DFT results

We ran r²SCAN on SiWZr (P-62m) and found that its formation enthalpy is -0.55 eV atom⁻¹.

When Ag4AlGaPd2 (P-6m2) is calculated with HSE06 (remark: doubtful: it includes the strain energy of another functional's geometry), the formation enthalpy is -0.27 eV atom⁻¹.